Calculations on an In dopant on an Au site (InAu) in AuNiY in #14 (substituted fraction x = 1/8) with DFT-HSE06 yield a N(E) within ~0.4 eV of E_F of 0.487 states/eV per atom.

With PET-OMat-S+D3(BJ) (machine-learned potential), we obtain for a Te dopant on an I site (Te(I)) in I6VZr in #162 (substituted fraction x = 1/18) (remark: not the ground state) a ΔE_sub of 1.34 eV.

Calculations on Fe7Ta6 μ phase (10-11) (t_film = 8.2 Å) with EAM (force field) yield an E_surf of 2.58 J m⁻².

With MACE-MPA-0 (machine-learned potential), we obtain for a neutral Si-on-Ge antisite (SiGe) in GeNiPt5Si2 in #5 (36-atom host supercell, chemical potentials taken from the elemental phases) a defect formation energy of -0.94 eV.

With DFT-r2SCAN, we obtain for Al2As2Ga3InSb4 in #5 a density of 6.217 g/cm3, a ⟨d_NN⟩ of 2.721 angstrom, a unit-cell parameter a of 3.116 angstrom, a cell parameter along the b axis of 22.93 angstrom, a unit-cell parameter c of 7.585 angstrom and a ∠(a, c) of the conventional cell of 90.13 °.

With DFT-r2SCAN, we obtain for a freestanding sheet of GeIn4SnTe8 in #12 (1-layer) an electron work function of 5.19 eV.

Calculations on a neutral Sr vacancy (VSr) (3-fold site) in OSb2Sr2Zn2 in #194 (42-atom host supercell, chemical potentials taken from the elemental phases) with PET-OMat-S (machine-learned potential) yield a defect formation energy of 3.99 eV.

Calculations on BeCs4P2 in #166 with HLE16 yield an average high-frequency dielectric constant of 3.776, a long-wavelength refractive index n_∞ averaged over polarisation directions of 1.943 and a birefringence (n_e − n_o) of 0.074.

Calculations on a neutral Mo vacancy (VMo) (site 4 of 4) in Mo3Ta in #123 (32-atom simulation cell) with DFT-HSE06 yield a N(E) within ~0.4 eV of E_F of 0.497 states/eV per atom.

With DFT-PBEsol, we obtain for ordered RbCl0.2I0.8 in #71 an effective mass of electrons of 0.34 mₑ.

With DFT-PBEsol, we obtain for the neutral S self-interstitial (S(i)) in MgS5SeZn5 in #8 (36-atom host supercell, chemical potentials taken from the elemental phases) a defect formation energy of 1.84 eV.

With r2SCAN+D4+SOC, we obtain for the (10-10) surface of AuBi2Sb in R-3m (5.0 Å film) an electron work function of 3.79 eV.

With DFT (LDA), we obtain for AuNiSbSn (11-20) in #156 (t_film = 4.1 Å) (remark: doubtful: it includes the strain energy of another functional's geometry) an E_surf of 1.03 J m⁻².

With DFT-HSE06, we obtain for HgMg2S2Te in #156 a calculated energy band gap of 0.99 eV.

With WC, we obtain for ordered AlP0.4As0.6 in #44 (remark: doubtful) an effective mass of electrons of 0.31 mₑ.

With rMS-RPBEl, we obtain for ordered ScTe0.75Se0.25 in #221 a N(E) within ~0.4 eV of E_F of 0.763 states/eV per atom.